First-principles data

LuIrGe (#62), r²SCAN meta-GGA geometry, axes labelled c, a, b from longest to shortest by r2SCAN + spin-orbit coupling + Boltzmann transport with a constant relaxation time (remark: the same calculation in r2SCAN missed its lab check on Hall coefficients for a constant mean free path; the mean Hall coefficient's sign depends on the scattering that is assumed) -> low-field ordinary Hall constant at 295 K for a field applied along the a direction (positive if hole-like) 11.9 ×10⁻¹⁰ m³/C, low-field Hall coefficient R0 for H ∥ b at T = 295 K 5.01 ×10⁻¹⁰ m³/C, low-field ordinary Hall coeff. (295 K, B ∥ c, n-type negative) -4.20 ×10⁻¹⁰ m³/C, direction-averaged initial slope dρ_H/dB of the ordinary Hall resistivity at 295 K (negative if electron-like) 4.23 ×10⁻¹⁰ m³/C